DFT results

transition-state theory on rev-vdW-DF2//r²SCAN+rVV10 gives the reaction O-H* + MnCp2 → O-Mn(C5H5)* + CpH (first ligand exchange) on low-cristobalite SiO<sub>2</sub>(101) with 4.9 single silanol groups per square nanometre (1.63 nm² simulation cell) (remark: r2SCAN+rVV10 missed its lab check on barriers; a spin crossing wasn't calculated) a log₁₀ of the first-order rate constant for reaction from the adsorbed state, in s⁻¹, at 100 °C of -4.3, a log₁₀ of the first-order rate constant for reaction from the adsorbed state, in s⁻¹, at 200 °C of -0.4, a log₁₀ of the first-order rate constant for reaction from the adsorbed state, in s⁻¹, at 300 °C of 2.1 and a log₁₀ of the first-order rate constant for reaction from the adsorbed state, in s⁻¹, at 400 °C of 3.8.